First-principles data

* silicon (001) (clean, 2x1 reconstruction), band of the twist of SiH2 bonded to C and Si (one mode per cell) at the reacting site after the step Si2H6(g) → Si2H5* + H* (at the two atoms of one dimer (bare Si and bare C)), A_cell = 2.4 nm²: DFT (PBEsol) (remark: not checked against measurements; the product may have lower forms) IR intensity per cell with the field normal to the surface 0.2 km/mol
* SiO2 layer on Si0.75Ge0.25(110) strained to match silicon in-plane, Si dangling bond (backed by three Si, a centre of the Pb family) near the interface, 0.9 Å into the Si0.75Ge0.25 from interface 1, total charge 0, reaction: Si• + H2 → Si-H + H: HISS + transition-state theory with a kT/h prefactor (remark: one path at one site in one model; the released atom ends up bonded, not free; the products have a lower arrangement; the same calculation in HSE06 missed its lab check) log10(k_rev/s⁻¹) with zero-point energy correction at 125 °C 3.3, log10(k_rev/s⁻¹) with zero-point energy correction at 400 °C 7.5
* amorphous InGaZnO_x (In/Ga/Zn molar ratio 5/1/3), In atom (bonded to 5 O at 2.08 to 2.13 Å), defect-free, melt-quenched sample 4: HSE06 on r2SCAN geometries (remark: such values missed their lab check, which had only other elements; a learned potential made the glass) ¹¹⁵In quadrupole coupling C_Q (eQV_zz/h) 185 MHz
* O vacancy occupied by two H in amorphous In-Ga-Zn oxide with In:Ga:Zn = 3:1:2: DD-PBE0 (remark: a learned potential made the glass; not checked against measurements; in r2SCAN it would probably ionise first at some sites; a larger cell would probably lower r2SCAN's barrier at most sites) σ over sites of the lowest single-step E_a (2 M–H → H2, q = 0) 0.18 eV
* pseudomorphic Pd on O-terminated TiN(111) (1 ML O at the next N positions): r2SCAN+rVV10 lattice mismatch strain with respect to the film's own fcc (111) (positive for a film in tension) 8.6 %
* interstitial O in amorphous In-Ga oxide (In:Ga = 3:1), at a site where it rests at charge 0 as a peroxide ion, with O bonded to In at 2.13 Å, In at 2.32 Å, In at 2.38 Å, and O bonded to In at 2.14 Å, In at 2.15 Å: DFT (r2SCAN) (remark: a learned potential made the glass; not checked against measurements, and a related check on crystals missed; the RPA puts such levels lower in energy; one site in one model; includes a lasting rearrangement of the glass) (0/-2) charge transition level below the CBM 0.73 eV
* Br-covered Au(111) (0.9 Br atoms per nm² on the terrace), etch step *AuBr + *Br → AuBr2(g) (the Au is an adatom, and takes Br from the terrace), A = 1.16 nm² per surface cell: transition-state theory on rev-vdW-DF2//r2SCAN+rVV10 (remark: not checked against measurements; a higher saddle may lie on the way; the products lie above the transition state) log10 of the first-order rate constant k (s⁻¹) for crossing the barrier at 25 °C 11.6, log10 of the first-order rate constant k (s⁻¹) for crossing the barrier at 250 °C 11.9, log10 of the first-order rate constant k (s⁻¹) for crossing the barrier at 600 °C 12.0
* an adlayer of TiCp on Si-terminated C49-TiSi2(021) (axes a < c < b), 1.36 nm² cell: optB88-vdW//rev-vdW-DF2 (remark: not checked against measurements; at best metastable in rev-vdW-DF2; a forced packing, past saturation) mean reaction energy per adsorbate for forming the adlayer from Ti(s), CH4(g) and H2(g), at 5.2 nm⁻² 4.45 eV
* bare TiN(100), MoOCl4 adsorbed on a full inhibitor layer of acetic acid (bound by AcOH → C2H3O2* + ½ H2; 5.6 per nm²), less one molecule per cell,, 1.78 nm² cell: r2SCAN+rVV10 (remark: not checked against measurements) energy of molecular adsorption, with negative values meaning bound -4.09 eV
* Ta2N (P-31m), interstitial Cl, most stable site, Cl takes a site of N and pushes that atom out, Cl next to 6 Ta and 1 N, host N displaced off the lattice sites: DFT (r2SCAN) closest Cl-Ta contact 2.32 Å, closest Cl-N contact 2.67 Å, off-centre distance of chlorine from the closest ideal nitrogen site (vacated) 0.21 Å
* the reaction IrO(MeCp)* → Ir(MeCp)* + O* on Ir(111): RPBE//rev-vdW-DF2 energy barrier for the surface reaction from the adsorbed initial state 0.05 eV
* the reaction Mo(CH2CHCH2)(Cp)* → Mo(CH2CHCH2)* + (Cp)* on Mo(110): harmonic transition-state theory on r2SCAN+rVV10//rev-vdW-DF2 (remark: the same calculation in rev-vdW-DF2 missed its lab check on barriers; close to its periodic image, so may depend on the cell's size; DFT didn't follow the whole path) log10 of the forward rate coefficient in s⁻¹ at 200 °C 2.4, log10 of the forward rate coefficient in s⁻¹ at 300 °C 4.1, log10 of the forward rate coefficient in s⁻¹ at 400 °C 5.4, log10 of the backward rate constant in site⁻¹ s⁻¹ at 300 °C and unit coverages 2.9